First-principles data

rock salt InN, -0.8% uniaxial strain along [001]; PBEsol; strain energy 0.510 meV/atom; uniaxial stress (+ tensile, − compressive) -1.720 GPa
LiInTe2 (lithium indium telluride) in R3m; PET-OMat-S+D3(BJ) (machine-learned potential); min. optical phonon freq. at Γ (imag. as negative) 25.52 cm^-1
InGa3O6 (indium gallium oxide) in Cm, +2.25% uniaxial strain along [010]; SevenNet-0 (machine-learned potential); strain energy 3.601 meV/atom; uniaxial stress (+ tensile, − compressive) 4.274 GPa
BaCaTi2O6 (barium calcium titanium oxide) in P4/mmm, +1.5% biaxial strain in the (110) plane; PBE; strain energy 5.428 meV/atom; mean in-plane stress (negative in compression) 4.861 GPa
LaCuHf2O6 (lanthanum copper hafnium oxide) in P4/mmm, on the lattice of LaCuTi2O6; revPBE; m_e* 0.45 m₀
Ti2SiO in Cmmm; MACE-MPA-0 (machine-learned potential) (remark: doubtful: it relaxed to a cell whose proportions differ from the given one's by over 8%); min. optical phonon freq. at Γ (imag. as negative) -131.9 cm^-1
Ga4PN3 in P-43m; PBE; min. optical phonon freq. at Γ (imag. as negative) 148.4 cm^-1
MgSnV2O8 (magnesium tin vanadium oxide) in Amm2; PBE; calculated minimum direct energy gap 0.853 eV